| compound | symmetry | case | method | density of states within about 0.2 eV of the Fermi energy [states/eV per atom] |
|---|---|---|---|---|
| Y$_3$ZnGa$_2$(10$\bar{1}$0) surface | P$\bar{3}$m1 | 8.6 Å slab | HSE06 hybrid DFT | 0.486 |